Simulation summary

Within HSE06-D3(BJ) on r2SCAN+rVV10 geometries, a CdCl2 layer stacked antiparallel on SnSe2 in the stacking midway between AbC AcB and AbC BaC (anion positions in capital letters, lowest plane first, strained to remove the lattice mismatch) (remark: not checked against measurements; sensitive to the layer spacing, which this method didn't relax) is found to have a stacking energy with respect to AbC AcB of 18.14 meV per unit cell.
Within r2SCAN+rVV10, a bilayer of SnSSe (S-Sn-Se from the bottom) on HfSe2 with its upper layer shifted 1/6 of the cell's long diagonal from AbC CbA stacking (sites lettered from the bottom, anions in capitals, strained to a common lattice, AbC AcB is at 1/3) (remark: not checked against measurements) is found to have a stacking energy with respect to AbC AcB of 49.82 meV per unit cell, an interlayer spacing d (between the facing atomic planes) of 3.464 Å and an electrostatic potential offset between vacuum plateaus (top minus bottom) of 337.1 mV.
Within r2SCAN+rVV10, a ZrSSe (Se-Zr-S from the bottom) on HfSe2 bilayer with the HfSe2 layer on AbC and the ZrSSe layer on CbA sites (anion positions in capital letters, lowest plane first, strained to remove the lattice mismatch) (remark: not checked against measurements) is found to have a stacking energy with respect to AbC AcB of 68.42 meV per unit cell, an interlayer spacing d (between the facing atomic planes) of 3.724 Å and an electrostatic potential offset between vacuum plateaus (top minus bottom) of 49.4 mV.
an antiparallel bilayer of CdI2-type ZnCl2 on HfS2 in AbC BaC stacking (sites lettered from the bottom, anions in capitals, strained to a common lattice) was studied in rev-vdW-DF2 (remark: not checked against measurements), where its stacking energy with respect to AbC AcB equals 7.91 meV per unit cell, its interlayer spacing d (between the facing atomic planes) equals 3.092 Å, its electrostatic potential offset between vacuum plateaus (top minus bottom) equals 48.7 mV, its interlayer shear phonon frequency with the layers treated as rigid equals 13.9 1/cm and its layer-breathing phonon frequency with the layers treated as rigid equals 33.7 1/cm.
Within rev-vdW-DF2, a bilayer of BiTeCl (Te-Bi-Cl from the bottom) in AbC BaC stacking (sites lettered from the bottom, anions in capitals) (remark: not checked against measurements; sensitive to the choice of valence shells) is found to have a stacking energy with respect to AbC AcB of -6.34 meV per unit cell and an interlayer spacing d (between the facing atomic planes) of 2.959 Å.
a ZrS2-supported ZrSSe layer (Se-Zr-S bottom to top) in the registry halfway between AbC AcB and AbC BaC (anion positions in capital letters, lowest plane first, strained to remove the lattice mismatch) was studied in HSE06-D3(BJ) on r2SCAN+rVV10 geometries (remark: not checked against measurements; sensitive to the layer spacing, which this method didn't relax), where its stacking energy with respect to AbC AcB equals 20.79 meV per unit cell.
a PtSSe (S-Pt-Se from the bottom) on HfS2 bilayer with the HfS2 layer on AbC and the PtSSe layer on CbA sites (anion positions in capital letters, lowest plane first, strained to remove the lattice mismatch) was studied in rev-vdW-DF2 (remark: not checked against measurements; sensitive to the choice of valence shells), where its stacking energy with respect to AbC AcB equals 78.78 meV per unit cell and its interlayer spacing d (between the facing atomic planes) equals 3.526 Å.
an antiparallel bilayer of CdI2-type ZnBr2 on ZrSe2 midway between AbC AcB and AbC BaC stacking (anion positions in capital letters, lowest plane first, strained to remove the lattice mismatch) was studied in DFT (LDA) (remark: not checked against measurements; rough, as the gap is nearly or fully closed), where its stacking energy with respect to AbC AcB equals 20.34 meV per unit cell, its interlayer spacing d (between the facing atomic planes) equals 3.150 Å and its electrostatic potential offset between vacuum plateaus (top minus bottom) equals 147.3 mV.
Within r2SCAN+rVV10, a bilayer of PtSSe (Se-Pt-S from the bottom) on PtS2 with its upper layer shifted 1/6 of the cell's long diagonal from AbC CbA stacking (sites lettered from the bottom, anions in capitals, strained to a common lattice, AbC AcB is at 1/3) (remark: not checked against measurements) is found to have a stacking energy with respect to AbC AcB of 67.72 meV per unit cell, an interlayer spacing d (between the facing atomic planes) of 3.487 Å and an electrostatic potential offset between vacuum plateaus (top minus bottom) of -618.5 mV.
a bilayer of BiTeI (Te-Bi-I from the bottom) with its upper layer shifted 5/12 of the cell's long diagonal from AbC CbA stacking (sites lettered from the bottom, anions in capitals, AbC AcB is at 1/3) was studied in r2SCAN+rVV10 (remark: not checked against measurements), where its stacking energy with respect to AbC AcB equals 10.65 meV per unit cell, its interlayer spacing d (between the facing atomic planes) equals 3.410 Å and its electrostatic potential offset between vacuum plateaus (top minus bottom) equals -788.9 mV.
an antiparallel bilayer of CdI2-type ZnCl2 midway between AbC AcB and AbC BaC stacking (site order: bottom to top, uppercase = anion) was studied in r2SCAN+rVV10 (remark: not checked against measurements), where its stacking energy with respect to AbC AcB equals 9.95 meV per unit cell and its interlayer spacing d (between the facing atomic planes) equals 3.183 Å.
a bilayer of SnSSe (Se-Sn-S from the bottom) on ZrS2 in AbC BaC stacking (anion positions in capital letters, lowest plane first, strained to remove the lattice mismatch) was studied in optB86b-vdW (remark: not checked against measurements; sensitive to the choice of valence shells), where its stacking energy with respect to AbC AcB equals 16.10 meV per unit cell and its interlayer spacing d (between the facing atomic planes) equals 3.091 Å.
an antiparallel bilayer of CdI2-type ZnBr2 on ZrS2 midway between AbC AcB and AbC BaC stacking (sites lettered from the bottom, anions in capitals, strained to a common lattice) was studied in DFT (LDA) (remark: not checked against measurements), where its stacking energy with respect to AbC AcB equals 18.42 meV per unit cell, its interlayer spacing d (between the facing atomic planes) equals 3.101 Å and its electrostatic potential offset between vacuum plateaus (top minus bottom) equals 142.8 mV.